Simulation summary

Task: estimate the rev-vdW-DF2 result for H atom transfer from adsorbed CH2CH to the Al-terminated Ni2Al3(10-11) surface, leaving CH2C* (remark: this method missed its lab check).
Answer: energy barrier for the surface reaction from the adsorbed initial state 0.75 eV

Task: estimate the LAK on r2SCAN geometries result for an O atom (bonded to 1 In and 2 Ga; 3.70 Å from the defect) at interstitial H (charge +1; as a hydroxyl; nearest metals Ga at 2.5 Å, In at 2.6 Å, In at 2.9 Å, Ga at 3.1 Å and Ga at 3.2 Å) in amorphous In-Ga oxide (In:Ga = 1:1) (remark: such values missed their lab check; a learned potential made the glass).
Answer: oxygen-17 quadrupolar coupling C_Q -5.71 MHz

Task: estimate the LAK on r2SCAN geometries result for a Zn atom (bonded to 4 O; 3.17 Å from the defect) at an O vacancy holding one H (charge -1; as H on metal; the missing O was bonded to 1 In and 2 Zn; nearest metals Zn at 1.8 Å, Zn at 2.0 Å, In at 2.1 Å, In at 3.3 Å and Ga at 3.4 Å) in amorphous 3:1:2 indium-gallium-zinc oxide (remark: such values missed their lab check; a learned potential made the glass; it may ionize in a larger cell; metals trap two of the electrons, and in HSE06 such forms are almost never as stable as charge +1).
Answer: zinc-67 quadrupolar coupling C_Q -30.6 MHz

Q: What does PBEsol on HSE06 geometries give for the (C_O–Ti_Hf) defect complex in ordered Hf0.5Zr0.5O2 in Pc (polar orthorhombic phase, Hf and Zr in alternate (001) planes, charge +1, spin 1/2, on the O site with 2 Hf and 1 Zr at a mean 2.11 Å, about C1 symmetry, nucleus: Ti with 6 O at 1.96 to 2.33 Å and 1 C at 2.02 Å, part of the defect, 2.02 Å from the atom with the most spin) (remark: this charge is never the stable one)?
A: The integrated spin magnetization in the atom's Voronoi volume is -0.022 electrons.

Q: What does harmonic transition-state theory on optB88-vdW//rev-vdW-DF2 give for the reaction SiH3CH3* → CH3* + SiH3* on Si-terminated PtSi(011) (axes b < a < c) precovered with 6.3 Cl per nm² (supercell area of 1.58 nm²) (remark: the same calculation in rev-vdW-DF2 missed its lab check on clean surfaces' barriers; the surface itself rearranges; only an estimate, as no saddle converged)?
A: The log10(k1/s⁻¹), forward step, T = 200 °C is -13.0, the log10(k1/s⁻¹), forward step, T = 300 °C is -9.0, the log10(k1/s⁻¹), forward step, T = 400 °C is -6.1 and the log10 of the site-normalized backward rate constant in s⁻¹ at unit coverages, 300 °C is -3.7.

Q: What does r2SCAN+rVV10 give for one adsorbed W atom on a (111)-oriented Ir substrate compressed by 1.5% along both in-plane directions (remark: not checked against measurements)?
A: The activation energy for adatom hopping along the easiest direction is 0.639 eV.

Task: estimate the DD-PBE0 on HSE06 geometries result for As on Ge's site next to Si on Ge's site in rutile GeO2 in P42/mnm (charge 0, spin 1/2, about C2v symmetry, nucleus: O with 2 Ge at 1.86 to 1.88 Å and 1 As at 1.95 Å, 1.95 Å from the atom with the most spin, mean of 2 alike) (remark: this charge is never the stable one).
Answer: ¹⁷O isotropic hyperfine coupling constant -116 MHz, uniaxial hyperfine constant b of the oxygen-17 nucleus (A∥ = a + 2b) -11.4 MHz, CQ(¹⁷O) 8.14 MHz and integrated spin magnetization in the atom's Voronoi volume 0.074 electrons

Q: What does PBE0-D3(BJ)//ωB97X-D3(BJ) give for an intermediate of the gas-phase ligand exchange ZrHCl3 + BH3 → ZrH2Cl2 + BH2Cl (singlet, with both the old and the new bonds) (remark: not checked against measurements)?
A: The enthalpy at 298 K with respect to the infinitely separated reactants is -101.3 kJ mol⁻¹.

Task: estimate the r2SCAN result for Pd at the Σ5 (210)[001] symmetric tilt grain boundary in fcc Rh (substituting for Rh 1.8 Å from the boundary plane, one solute atom per 0.81 nm²) (remark: this method missed its lab check).
Answer: segregation energy from substitutional solution in bulk rhodium (negative when the solute is bound) -0.19 eV

Q: What does HSE06 on r2SCAN geometries give for a Ga atom (bonded to 4 O; 2.78 Å from the defect) at interstitial H (charge -1; as a hydroxyl; nearest metals Ga at 2.5 Å, Zn at 2.6 Å, Zn at 2.7 Å, Zn at 2.8 Å and Ga at 2.8 Å) in amorphous Ga-Zn oxide (Ga:Zn = 1:2) (remark: such values missed their lab check; a learned potential made the glass; metals trap two of the electrons, and in HSE06 such forms are almost never as stable as charge +1; the sign means little, as η is near 1)?
A: The gallium-71 quadrupolar coupling C_Q is 19.5 MHz.

Task: estimate the r2SCAN result for the (Bi_Ge–P_Ge) defect complex in Ge (N↑ − N↓ equivalent to 1 μB at q = +1 and 0 μB at q = 0) (remark: one charge is never the lowest (negative U); it has rearranged away from the named sites; from an extrapolated curve; such values missed their lab check).
Answer: Franck–Condon shift dFC in charge state +1, from the geometry of charge state 0 0.56 eV and Franck–Condon shift dFC in charge state 0, from the geometry of charge state +1 0.32 eV

Task: estimate the r2SCAN result for a Zn atom (neighbours O at 2.02, 2.03, 2.06, 2.07 and 2.14 Å; nearest metal Ga at 2.72 Å) in amorphous 1:4:1 indium-gallium-zinc oxide (no defects, quench #5) (remark: not checked against measurements; a learned potential made the glass).
Answer: initial-state Zn 1s core-level binding energy shift relative to the Zn average in the defect-free film -0.41 eV

Task: estimate the ωB97M-V//ωB97X-D3(BJ) result for the gas-phase abstraction by Cl from Co(acetylacetonate)2, giving Co(CH3C(O)CHC(CH2)O)(acetylacetonate) + HCl (acac: acetylacetonate).
Answer: Eckart tunnelling correction κ for the highest-energy TS at 100 °C 1, Eckart tunnelling correction κ for the highest-energy TS at 200 °C 1, Eckart tunnelling correction κ for the highest-energy TS at 300 °C 1 and Eckart tunnelling correction κ for the highest-energy TS at 400 °C 1

Task: estimate the LAK on r2SCAN geometries result for an O atom (bonded to 3 In and 1 Zn at 1.95 to 2.25 Å) in amorphous InZnO_x (In/Zn = 2/1) (no defects, quench #7) (remark: such values missed their lab check; a learned potential made the glass).
Answer: oxygen-17 quadrupolar coupling C_Q -1.76 MHz

Q: What does r2SCAN give for an O atom (bonded to 2 Ga and 1 Zn; 2.88 Å from the defect) at an O vacancy (charge 0; the missing O was bonded to 1 Ga and 2 Zn; nearest metals Ga at 1.5 Å, Zn at 1.7 Å, Zn at 2.2 Å, Zn at 3.1 Å and Zn at 3.2 Å) in amorphous In-Ga-Zn oxide (In:Ga:Zn = 1:1:4) (remark: such values missed their lab check; a learned potential made the glass)?
A: The oxygen-17 quadrupolar coupling C_Q is 4.69 MHz and the asymmetry parameter η of the electric field gradient tensor is 0.79.

Task: estimate the ωB97X-D3(BJ) result for gaseous MoO2(PH2)Cl.
Answer: net dipole moment 2.21 D